DFT results

MgO4Zn3 (Pmn21, #31), Li dopant on a Mg site (Li_Mg), growth conditions giving the lowest defect formation energy
functional: r²SCAN with HSE06 band edges
remark: further charges may be stable
formation energy at the VBM for charge state +1: 1.81 eV
formation energy at the VBM for charge state 0: 1.46 eV
formation energy at the VBM for charge state -1: 2.29 eV

Mg3O4Zn (Cm, #8), Zn self-interstitial (Zn_i), growth conditions giving the lowest defect formation energy
functional: r²SCAN with HSE06 band edges
remark: further charges may be stable
formation energy at the VBM for charge state +2: -2.14 eV
formation energy at the VBM for charge state +1: 1.73 eV
formation energy at the VBM for charge state 0: 6.05 eV

Janus SnSeS (P3m1), S vacancy, in the growth that favours it most
functional: r²SCAN+rVV10 with HSE06 band edges
remark: further charges may be stable
formation energy at the VBM for charge state +2: -0.26 eV
formation energy at the VBM for charge state +1: 0.56 eV
formation energy at the VBM for charge state 0: 1.43 eV

Al3BC3 (P63cm), N on C's site, site 6c at 0.33 0 0.02, in the growth that favours it most
functional: r²SCAN with HSE06 band edges
formation energy at the VBM for charge state +1: -0.74 eV

Al2CaO6Si (Cc, #9), Ce dopant on a Ca site (Ce_Ca), growth conditions giving the lowest defect formation energy
functional: r²SCAN with HSE06 band edges
remark: further charges may be stable
formation energy at the VBM for charge state +2: -5.86 eV
formation energy at the VBM for charge state +1: -3.66 eV
formation energy at the VBM for charge state 0: 2.09 eV

Mg2O8Ti3 (P63mc, #186), Al dopant on a Ti site (Al_Ti), growth conditions giving the lowest defect formation energy
functional: r²SCAN with HSE06 band edges
remark: further charges may be stable
formation energy at the VBM for charge state 0: 1.63 eV
formation energy at the VBM for charge state -1: 2.88 eV

Bi3ScO6 (R-3), Zr on Sc's site, site 3b at 0 0 0.5, in the growth that favours it most
functional: r²SCAN with HSE06 band edges
remark: further charges may be stable
formation energy at the VBM for charge state +1: -1.95 eV

DyPtSb (F-43m), Pt vacancy, in the growth that favours it most
functional: r²SCAN with HSE06 band edges
formation energy at the VBM for charge state 0: 0.48 eV

Al2O7Sb2Sr (R32, #155), vacancy on the O sublattice (V_O), 18f site at (-0.0, 0.61, 0.07), most favorable growth conditions for the defect
functional: r²SCAN with HSE06 band edges
remark: further charges may be stable
formation energy at the VBM for charge state +2: -0.78 eV
formation energy at the VBM for charge state +1: 0.78 eV
formation energy at the VBM for charge state 0: 2.54 eV

Cs3LiO16Ti7 (P1, #1), Ce dopant on a Li site (Ce_Li), growth conditions giving the lowest defect formation energy
functional: r²SCAN with HSE06 band edges
remark: further charges may be stable
formation energy at the VBM for charge state +3: -9.56 eV
formation energy at the VBM for charge state +2: -6.56 eV
formation energy at the VBM for charge state +1: -2.18 eV

orthorhombic MoO3, Li interstitial (Li_i), in equilibrium with the competing phases the host would decompose into
functional: r²SCAN+rVV10 with HSE06 band edges
remark: further charges may be stable
formation energy at the VBM for charge state +1: -1.70 eV

K2Te (Fm-3m), interstitial Li, in the growth that favours it most
functional: r²SCAN+rVV10 with HSE06 band edges
remark: further charges may be stable
formation energy at the VBM for charge state +1: -1.34 eV
formation energy at the VBM for charge state -1: 4.99 eV

Bi2Se2S (Pnma), Ni on Bi's site, site 4c at 0.01 0.25 0.17, in the growth that favours it most
functional: r²SCAN+rVV10 with HSE06 band edges
remark: further charges may be stable
formation energy at the VBM for charge state +3: -0.24 eV
formation energy at the VBM for charge state +2: 0.71 eV
formation energy at the VBM for charge state +1: 1.13 eV
formation energy at the VBM for charge state 0: 1.65 eV
formation energy at the VBM for charge state -1: 2.03 eV
formation energy at the VBM for charge state -2: 3.11 eV

Ca3In2O12Si3 (Ia-3d, #230), vacancy on the Ca sublattice (V_Ca), growth conditions giving the lowest defect formation energy
functional: r²SCAN with HSE06 band edges
remark: further charges may be stable
formation energy at the VBM for charge state -1: 5.29 eV
formation energy at the VBM for charge state -2: 7.49 eV

MgO2Zn (P3m1, #156), Li dopant on a Mg site (Li_Mg), growth conditions giving the lowest defect formation energy
functional: r²SCAN with HSE06 band edges
remark: further charges may be stable
formation energy at the VBM for charge state 0: 1.46 eV
formation energy at the VBM for charge state -1: 2.42 eV

CdBeS2 (Pna21), Li on Be's site, in the growth that favours it most
functional: r²SCAN with HSE06 band edges
formation energy at the VBM for charge state +1: 1.10 eV
formation energy at the VBM for charge state 0: 1.22 eV
formation energy at the VBM for charge state -1: 1.88 eV

hexagonal F3MgRb (P63/mmc, #194), Sc dopant on a Mg site (Sc_Mg), Wyckoff site 2a, (x, y, z) = (0, 0, 0), atomic chemical potentials minimizing the defect formation energy
functional: r²SCAN with HSE06 band edges
remark: further charges may be stable
formation energy at the VBM for charge state +1: -6.38 eV
formation energy at the VBM for charge state 0: 1.09 eV
formation energy at the VBM for charge state -1: 11.18 eV

Ge2O6Ti (C2/c, #15), Cl dopant on an O site (Cl_O), 8f site at (0.13, 0.52, 0.44), most favorable growth conditions for the defect
functional: r²SCAN with HSE06 band edges
remark: further charges may be stable
formation energy at the VBM for charge state +1: -2.33 eV

MgSe2Zn (Cm, #8), Mg antisite on the Zn site (Mg_Zn), Wyckoff site 2a, (x, y, z) = (0.49, 0, 0.49), atomic chemical potentials minimizing the defect formation energy
functional: r²SCAN+rVV10 with HSE06 band edges
formation energy at the VBM for charge state 0: 0.04 eV

Ga2S4Zn (P-42m, #111), Li dopant on a Zn site (Li_Zn), growth conditions giving the lowest defect formation energy
functional: r²SCAN with HSE06 band edges
remark: further charges may be stable
formation energy at the VBM for charge state 0: 1.11 eV
formation energy at the VBM for charge state -1: 1.89 eV

Ag3F7Hf (Cm, #8), H interstitial (H_i), growth conditions giving the lowest defect formation energy
functional: r²SCAN with HSE06 band edges
remark: further charges may be stable
formation energy at the VBM for charge state +1: -0.90 eV
formation energy at the VBM for charge state -1: 4.18 eV

BiSb3Se6 (P21/m, #11), H interstitial (H_i), growth conditions giving the lowest defect formation energy
functional: r²SCAN+rVV10 with HSE06 band edges
formation energy at the VBM for charge state +1: 0.85 eV
formation energy at the VBM for charge state -1: 1.97 eV

rhombohedral F3Ga, F self-interstitial (F_i), growth conditions giving the lowest defect formation energy
functional: r²SCAN with HSE06 band edges
formation energy at the VBM for charge state +1: 0.86 eV
formation energy at the VBM for charge state 0: 2.66 eV
formation energy at the VBM for charge state -1: 6.50 eV

In2SeTe3Zn (P1, #1), vacancy on the Te sublattice (V_Te), Wyckoff site 1a, (x, y, z) = (0.64, 0.14, 0.26), atomic chemical potentials minimizing the defect formation energy
functional: r²SCAN+rVV10 with HSE06 band edges
formation energy at the VBM for charge state +2: 1.22 eV
formation energy at the VBM for charge state +1: 2.20 eV
formation energy at the VBM for charge state 0: 1.60 eV
formation energy at the VBM for charge state -1: 3.13 eV
formation energy at the VBM for charge state -2: 4.44 eV
formation energy at the VBM for charge state -3: 6.79 eV